First-principles data

r²SCAN+rVV10//rev-vdW-DF2 gives CH2C(CH2)N(ads) on NiAl(100) with Al termination (remark: the same calculation in rev-vdW-DF2 missed its lab check) a formation energy (against CH4(g), NH3(g) and H2(g)) of 0.94 eV. DFT-r2SCAN predicts that interstitial H near the interface of amorphous HfO2 on amorphous Al2O3 (1.1 Å into the amorphous Al2O3 from interface 1, bonded to 1 O at charge +1, bonded to 1 Al + 1 Hf at charge -1, Fermi level at the VBM of amorphous HfO2, against H2 molecules) (remark: one site in one model; its depth differs with its charge; not checked against measurements) has a formation energy (charge +1) of -2.35 eV. HISS gives V_O near the interface of an amorphous Al2O3 layer on bixbyite In2O3(001) (3.1 Å into the amorphous Al2O3 from interface 2, at a site bonded to 3 Al, Fermi level at the VBM of bixbyite In2O3, against O2 molecules) (remark: one site in one model; not checked against measurements) a formation energy (charge +1) of 2.50 eV and a formation energy (charge 0) of 6.56 eV. DFT-HSE06 predicts that an O vacancy near the interface of SiO2 on relaxed Si0.25Ge0.75(001) (0.5 Å into the amorphous SiO2 from interface 2, at a site bonded to 2 Si, Fermi level at the VBM of Si0.25Ge0.75, against O2 molecules) (remark: one site in one model; not checked against measurements) has a formation energy (charge 0) of 4.91 eV. r²SCAN+rVV10//rev-vdW-DF2 gives CF3_ads on iridium (100) (remark: the same calculation in rev-vdW-DF2 missed its lab check) a formation energy (against HF(g), CH4(g) and H2(g)) of 1.85 eV. RPBE//rev-vdW-DF2 gives SiF2N(CH3)2 adsorbed on Si-terminated HfSi(210) (axes b < c < a) (remark: the same calculation in rev-vdW-DF2 missed its lab check) a formation energy (against CH4(g), NH3(g), SiH4(g), HF(g) and H2(g)) of -0.69 eV. RPBE//rev-vdW-DF2 predicts that iridium adatom on Si-terminated IrSi(011) (lattice axes b < a < c) bearing 16.5 preadsorbed Si atoms per square nanometre (slab area 1.57 × 10⁻¹⁴ cm² per cell) (remark: the same calculation in rev-vdW-DF2 missed its lab check on clean surfaces; the surface itself rearranges) has a formation energy (against Ir(s)) of -1.17 eV and a change in adsorption energy from the clean surface (positive if weaker) of -2.25 eV. r²SCAN+rVV10//rev-vdW-DF2 predicts that SiHI2 adsorbed on the Co/Si-terminated (100) surface of CoSi precovered with 1.3 iPr-amd per nm² (1.56 nm² cell, iPr-amd: N,N'-diisopropylacetamidinate) (remark: the same calculation in rev-vdW-DF2 missed its lab check on clean surfaces; a bond is so stretched that an adsorbate may be little more than its pieces; the slab's lower magnetic state isn't used) has a formation energy (against HI(g), SiH4(g) and H2(g)) of -4.00 eV.